- ordered Sn₀.₅Ge₀.₅Se in Pmc2₁, orthorhombic, nanosheet, 2-layer stack: rVV10 (remark: doubtful) cleavage energy 0.56 J/m2
- ordered Hf₀.₅Zr₀.₅O₂ in P4̄m2, tetragonal: DFT-LDA calculated widest gap near the Fermi level 4.184 eV, calculated gap between filled and empty levels 4.184 eV
- CrB-type calcium monosilicide: GGA-PBE (remark: doubtful) mean Fermi velocity 3.486 10⁵ m/s
- Mn3Ge in P63/mmc, (0001) surface, 4.1 Å film: GGA-PBEsol work function 4.81 eV
- RuNiAl₃ in I4mm, tetragonal, (110)-oriented surface, 6.5 Å thick: GGA-PBE surface energy 1.54 J/m2
- Sc3In2N5 in Immm, (010) surface, 9.1 Å film: GGA-PBEsol ionization potential 4.05 eV
- Si₂CGe in P3m1, trigonal, Ga on the Si site (GaSi) (next to 4 C), dopant: Ga, 25%: GFN1-xTB (tight binding) density of states within about 0.4 eV of the Fermi level 0.221 states/eV per atom
- ordered Sc₀.₅Al₀.₅N in P4/mmm, tetragonal, (110)-oriented surface, 8.6 Å thick: GGA-PBE ionization potential 3.65 eV
- ZrTiO4, (100) film, about 10 Å thick, with S for the outermost O: r²SCAN electron affinity 4.76 eV
- corundum vanadium sesquioxide in R3̄c, rhombohedral, (0001)-oriented surface, 4.7 Å thick: PBEsol+U (remark: doubtful: it includes the strain energy of another functional's geometry) surface energy 1.91 J/m2
- aluminum antimonide in F4̄3m, cubic, (110)-oriented surface, 4.4 Å thick: HSE06@PBE calculated smallest direct gap 2.136 eV [experiment: bulk AlSb (F-43m): smallest direct gap = 2.32 eV]
- Ga₂AlAs₂Sb in Pmn2₁, orthorhombic, (100)-oriented surface, 4.1 Å thick: GGA-PBEsol electron affinity 3.76 eV